Simulation summary

We ran r2SCAN+rVV10 on Ba3MgCdAs2Se2 (space group R3m) and found that its magnetic moment is 0.0 μB per atom. When ScMo(PO4)3 (space group R-3) is calculated with DFT-r2SCAN, the magnetic moment is 0.0 μB per atom. When Ba6Sb(BO3)3 (space group I4/mcm) is calculated with DFT-HSE06, the magnetic moment is 0.0 μB per atom. When TlGe52Bi (space group R3m) is calculated with r2SCANh, the magnetic moment is 0.0 μB per atom. We ran DFT-HSE06 on ScVO4 (space group Cmcm) and found that its magnetic moment is 0.0 μB per atom. When Ba3GeO5 (space group I4/mcm) is calculated with DFT-HSE06, the magnetic moment is 0.0 μB per atom. When Mg17OsS18 (space group P4/mmm) is calculated with r2SCAN+rVV10, the magnetic moment is 0.0 μB per atom. When CaTiF5 (space group C2/c) is calculated with r2SCAN+U+rVV10 (remark: the magnetic order is undecided), the magnetic moment is 0.1 μB per atom. When Cs3Ga2AlTe6 (space group I-4m2) is calculated with r2SCAN+rVV10, the magnetic moment is 0.0 μB per atom. When Cd2TeSe (space group Cmmm) is calculated with DFT-HSE06, the magnetic moment is 0.0 μB per atom. When SrMgSbI (space group P3m1) is calculated with DFT-r2SCAN, the magnetic moment is 0.0 μB per atom. We ran DFT-r2SCAN on CsSc3Te4 (space group P-3m1) and found that its magnetic moment is 0.0 μB per atom. When KH2S3 (space group P-1) is calculated with DFT-r2SCAN, the magnetic moment is 0.0 μB per atom. When Tl4Ag3AuTi2Te8 (space group P222) is calculated with r2SCAN+rVV10, the magnetic moment is 0.0 μB per atom. We ran r2SCAN+rVV10 on tungsten dioxydifluoride (WO2F2) (space group Cmcm) and found that its magnetic moment is 0.0 μB per atom. We ran DFT-r2SCAN on RbNa2 (space group P63/mmc) and found that its magnetic moment is 0.0 μB per atom.